Calculated properties

We ran r2SCAN on a •N≡Si2Ga dangling bond with an added H, near the interface of Si3N4 on polar-face Al0.25Ga0.75N (d = 1.3 Å into a-Si3N4 from the metal-polar (0001) Al0.25Ga0.75N interface (#1)) (remark: one site in one model; this method missed its lab check) and found that its N-H bond length, charge state 0 is 1.048 Å, its harmonic N-H stretch frequency at charge 0 is 2918 cm⁻¹, its N-H stretch wavenumber with anharmonic correction, charge 0 is 2577 cm⁻¹, its harmonic ω(N-D) at charge state 0 is 2133 cm⁻¹ and its anharmonic N–D stretching-mode wavenumber (q = 0) is 1956 cm⁻¹.